Calculated properties

According to r2SCAN meta-GGA, Mo<sub>2</sub>NiPt in #25 (3:3 superlattice) has a mean interatomic distance between nickel and its 12 nearest neighbouring atoms of 2.679 angstrom.